First-principles data

Q: What does ωB97X-D3(BJ) give for gaseous Nb(NEt2)3⁺ (doublet, rearranged, cation of: tris(diethylamido)niobium)?
A: The charge on the Nb atom from Hirshfeld population analysis (HPA) is 0.74 e and the Hirshfeld atomic spin population of niobium is 0.87.

Q: What does RPBE ΔSCF on r2SCAN+rVV10 geometries give for a C atom (in CH3In; bonded to 3 H and In) of reacted InMe3 (split into CH3In (on Ru) and 2 × CH3 (on Ru)) on Ru(0001)-(2×2) with 0.25 ML of O in hcp sites (0.99 nm⁻² coverage) (remark: not checked against measurements; other products may be lower)?
A: The C 1s core-level shift (CLS) referenced to C with 3 H and one In as bonded neighbors in the free TMIn molecule, corrected by adding the work function of the adsorbate-free surface is -0.46 eV.

Q: What does LAK on r2SCAN geometries give for an In atom (neighbours O at 2.08, 2.11, 2.16, 2.17 and 2.30 Å; nearest metal In at 3.33 Å; 2.34 Å from the defect) at an O vacancy (charge +1; the missing O was bonded to 3 In; nearest metals In at 2.1 Å, In at 2.3 Å, In at 2.4 Å, In at 2.8 Å and Ga at 3.7 Å) in amorphous In-Ga oxide (In:Ga = 3:1) (remark: not checked against measurements; a learned potential made the glass; it may ionize in a larger cell; the isotropic part lacks core polarization; this form is never the stable one in HSE06)?
A: The ¹¹⁵In isotropic hyperfine coupling constant is 577 MHz, the smallest-magnitude principal value of the ¹¹⁵In hyperfine tensor is 549 MHz, the intermediate-magnitude principal value of the ¹¹⁵In hyperfine tensor is 554 MHz and the principal value of A(¹¹⁵In) with the largest magnitude is 627 MHz.

Task: estimate the B2GP-PLYP-D3(BJ)//ωB97X-D3(BJ) result for the gas-phase dissociation MoCpH(CO)2 → MoH(CO)2 + Cp (remark: not checked against measurements; a ground state's spin is unsure).
Answer: bond dissociation energy (BDE) at 0 K 4.55 eV

Q: What does DD-PBE0 on HSE06 geometries give for C on Si's site next to a vacancy of O in α-quartz SiO2 (P3221) (charge -1, spin 1/2, about C1 symmetry)?
A: The total net spin on carbon atoms is 0.72 electrons, the total net spin on oxygen atoms is 0.21 electrons and the total net spin on silicon atoms is 0.07 electrons.

Task: estimate the harmonic transition-state theory on optB88-vdW//rev-vdW-DF2 result for the reaction CCCH2O* + O* → CCCHO* + OH* on Cu(111) (remark: the same calculation in rev-vdW-DF2 missed its lab check on barriers).
Answer: log10 of the forward rate constant in s⁻¹ at 200 °C, per site at unit coverages 5.4, log10 of the forward rate constant in s⁻¹ at 300 °C, per site at unit coverages 6.7, log10 of the forward rate constant in s⁻¹ at 400 °C, per site at unit coverages 7.6 and base-10 logarithm of the per-site reverse rate constant in s⁻¹ at 300 °C and unit coverages 2.0

Q: What does RPBE molecular dynamics give for one impact of a neutral 25 eV H atom on bare monoclinic HfO2(-111) (incident along the normal, aimed at a point 0.1 Å from the highest Hf atom, on a line that passes 1.69 Å from O at the top and 0.10 Å from Hf 0.9 Å below the top, slab at 0 K) (remark: not checked against measurements; one trajectory, not a mean)?
A: The deepest penetration of the hydrogen projectile beneath the uppermost slab atom (negative if it stays above that atom) is 0.09 Å and the greatest recoil energy of any of the slab's atoms is 0.54 eV.

Q: What does HSE06 give for a C_O center in corundum (Al2O3) (charge +1, spin 1/2, about C1 symmetry, nucleus: Al with 5 O at 1.81 to 2.06 Å, 2.41 Å from the atom with the most spin) (remark: this charge is never the stable one)?
A: The ²⁷Al quadrupolar coupling constant is 5.86 MHz, the electric field gradient asymmetry parameter is 0.74, the local spin population from Voronoi analysis is 0.040 electrons, the s-projected spin magnetization within the atom's PAW sphere is 0.001 electrons, the integrated p spin density inside the atomic PAW sphere is 0.008 electrons and the atomic d spin population ρ_d (PAW sphere) is 0.007 electrons.